{"compound": "monoclinic hafnia", "space_group": "P2_1/c", "system": "(Sr_{Hf} + H_{i}) complex, charge 0, spin 1/2, about C1 symmetry, nucleus: Sr with 7 O at 2.30 to 2.49 Å and 1 H at 2.75 Å, part of the defect, 2.36 Å from the atom with the most spin", "method": "hybrid DFT (HSE06)", "remark": "this charge is never the stable one; the isotropic part lacks core polarization", "principal ⁸⁷Sr hyperfine value (smallest in size) [MHz]": -12.4, "principal ⁸⁷Sr hyperfine value (middle in size) [MHz]": -12.4, "principal ⁸⁷Sr hyperfine value (largest in size) [MHz]": -29.3}